Computed values

Compound & Symmetry & Case & Theory & Remark & Result \\
\hline
KNbO$_3$ & Amm2 & sheared by +1.5% between the [001] and [100] axes & r2SCAN-L & doubtful & directionally averaged hole effective mass (harmonic mean) 1.710 mₑ \\
LuP₅Y₄ & I4/m & (001) in-plane biaxial strain of +1% & r2SCAN meta-GGA & - & N(E) within ~0.2 eV of E$_F$ 0.070 states/eV per atom; E$_{strain}$ 2.978 meV/atom; average in-plane normal stress (+ tensile, − compressive) 2.189 GPa \\
EuHCl & P4/nmm & - & DFT (PBEsol) & - & maximum site-projected spin moment 6.635 μ_B \\
Cd2Be2SeTe3 & P3m1 & - & B1WC & - & theoretical minimum direct energy gap 1.643 eV \\
C5H7N11O6 & P-1 & at 2 GPa & r2SCAN+D4 & doubtful & directionally averaged hole effective mass (harmonic mean) 8.957 mₑ \\
Ru2PtNiN & P4/mmm & at 10 GPa & PBEsol+DMFT & - & max. long-lived d moment (PM state) 0.214 μ_B; maximum instantaneous local moment of a d shell 1.589 μ_B; quasiparticle mass renormalization 1.358 \\
PbCd$_2$S$_3$ & P3m1 & - & r2SCAN meta-GGA & - & formation enthalpy -0.65 eV per atom \\
AuSnSb & P4$_2$22 & - & DFT (PBEsol) & - & V/N 25.3 Å^3/atom \\
SnSiO$_3$ & Cmcm & - & MGGAC & doubtful & m$_e$* 0.33 mₑ \\
Lu$_3$In$_3$Se$_2$S$_4$ & P1 & - & HSE06 hybrid DFT & - & theoretical band-gap energy 1.20 eV \\
FeCo4Ga & C2/m & - & DFT (PBEsol) & - & net magnetic moment μ 1.41 Bohr magnetons per atom \\
Co$_3$Al$_2$Se$_6$ & R3 & - & HSE06 hybrid DFT & - & formation enthalpy -0.87 eV per atom \\
ZrV$_3$C$_2$N$_2$ & P$\bar{6}$m2 & - & PET-OMat-S (machine-learned potential) & - & formation enthalpy -0.70 eV per atom \\
Ca$_4$Co$_3$Ir$_3$Pb$_2$ & R$\bar{3}$m & - & PBEsol+SOC & - & theoretical band-gap energy 0.00 eV \\
ZrPtS$_3$Se & Pm & - & rev-vdW-DF2 & - & formation enthalpy -0.98 eV per atom \\
C$_6$H$_6$INO & P2$_1$ & - & HSE06+D3(BJ) & doubtful & m$_e$* 4.03 mₑ \\